Computed values

intermetallic LaSc2Zn (space group No. 123), neutral La-on-Sc antisite defect, 32-atom simulation cell by HSE06 -> D(E) averaged from about 0.4 eV below to about 0.4 eV above EF 0.829 states/eV per atom
Ca2Ag4ZnAl3 (space group P-4m2), Pb substituting for Ag (site 3 of 3), 1 in 16 by LDA -> D(E) averaged from about 0.4 eV below to about 0.4 eV above EF 0.481 states/eV per atom
epsilon-Fe2N-type tungsten hemicarbide, substitutional Na impurity at the W site, substituted fraction x = 1/18 by LDA -> D(E) averaged from about 0.4 eV below to about 0.4 eV above EF 0.469 states/eV per atom
Ga5N2As2Sb (space group No. 8) by OFR2 -> D(E) averaged from about 0.4 eV below to about 0.4 eV above EF 0.094 states/eV per atom
intermetallic Sc4Pd2CuGa (space group No. 166) by PBEsol -> D(E) averaged from about 0.4 eV below to about 0.4 eV above EF 0.712 states/eV per atom
intermetallic Ti2Al5 (space group No. 139), substitutional vanadium impurity at the Ti site, substituted fraction x = 1/10 by PBEsol -> D(E) averaged from about 0.4 eV below to about 0.4 eV above EF 0.693 states/eV per atom
La2SbTe3 (space group No. 129), substitutional P impurity at the Te site (site 1 of 3), doped with 16.7% phosphorus by r2SCAN+D4 -> D(E) averaged from about 0.4 eV below to about 0.4 eV above EF 0.200 states/eV per atom
intermetallic Pt2Ni3CuAl6 (space group No. 38) by PBEsol -> D(E) averaged from about 0.4 eV below to about 0.4 eV above EF 0.328 states/eV per atom
intermetallic PtAuCu6 (space group No. 123) by r2SCAN -> D(E) averaged from about 0.4 eV below to about 0.4 eV above EF 0.260 states/eV per atom
Ba5Ga5Sn (space group P-6m2), neutral Sn-on-Ga antisite (4-fold site), 33-atom cell by r2SCAN -> D(E) averaged from about 0.4 eV below to about 0.4 eV above EF 0.334 states/eV per atom
Y8C3N (space group No. 166) by optB88-vdW -> D(E) averaged from about 0.4 eV below to about 0.4 eV above EF 0.799 states/eV per atom
intermetallic TaNi7 (space group No. 187), neutral Ni-site vacancy (site 3 of 3), 24-atom simulation cell by SG4 -> D(E) averaged from about 0.4 eV below to about 0.4 eV above EF 1.405 states/eV per atom